Calculated properties

Task: estimate the r²SCAN+rVV10 result for Y2NICl2 (C2/m).
Answer: formation energy per atom -2.23 eV atom⁻¹

Q: What does r2SCAN meta-GGA give for Ti$_{2}$SiC (#194) (no spin)?
A: The ρ$_{calc}$ is 4.39 g cm⁻³, the cohesive energy E$_{c}$ is 6.27 eV atom⁻¹ and the DOS at E$_{F}$ is 0.358 per eV per atom.

Q: What does r2SCAN meta-GGA give for TiAl3 (I4/mmm)?
A: The ρ$_{calc}$ is 3.44 g cm⁻³, the E$_{hull}$ (compound itself excluded from the hull) is -68 meV atom⁻¹, the cohesive energy E$_{c}$ is 4.31 eV atom⁻¹ and the DOS at E$_{F}$ is 0.31 per eV per atom.
Experiment gives TiAl3 (D0_22, I4/mmm) a density of 3.369 g/cm³.

Q: What does r2SCAN meta-GGA give for GaZn$_{2}$Ti$_{3}$ (#123)?
A: The atomic volume is 15.4 Å³/atom.